{"formula": "ditin trioxide", "sg": "R-3, no. 148", "case": "ultrathin sheet, 2 layers", "xc": "hybrid DFT (HSE06)", "ionization energy [eV]": 5.84}
{"formula": "(010) SrLaAgSTe2 surface", "sg": "Cmcm, no. 63", "case": "21.6 Å film", "xc": "hybrid DFT (HSE06)", "ionization energy [eV]": 4.23}
{"formula": "(100) AgCuHgSiS4 surface", "sg": "I-4, no. 82", "case": "5.5 Å film", "xc": "DFT-PBEsol", "ionization energy [eV]": 5.84}
{"formula": "(010) Rb2ZrCl4Br2 surface", "sg": "C2/m, no. 12", "case": "10.9 Å film", "xc": "DFT (LDA)", "ionization energy [eV]": 7.14}
{"formula": "(11-20) ordered Ga0.75Al0.25P0.75Sb0.25 surface", "sg": "R3m, no. 160", "case": "9.9 Å film", "xc": "hybrid DFT (HSE06)", "ionization energy [eV]": 5.24}
{"formula": "(110) Tl2ReCl2Br4 surface", "sg": "C2/m, no. 12", "case": "11.5 Å film", "xc": "SCAN+rVV10", "remark": "not the ground state", "ionization energy [eV]": 6.14}
{"formula": "In3AlAs2Sb2", "sg": "P3m1", "case": "(11-20) surface, 4.4 Å film", "xc": "DFT (r2SCAN)", "ionization energy [eV]": 5.48}
{"formula": "AlTe", "sg": "C2/m", "case": "sheet, 1 layer", "xc": "HSE06@PBE", "ionization energy [eV]": 5.33}